Calculated properties

With GGA-PBEsol, we obtain for AgCuAl3 [P3m1] a lowest optical phonon frequency at Γ (imaginary shown as negative) of 95.27 cm^-1. Calculations on Si5CGe4 [R3m] with PET-OMAD-S (machine-learned potential) yield a lowest optical phonon frequency at Γ (imaginary shown as negative) of 55.90 cm^-1.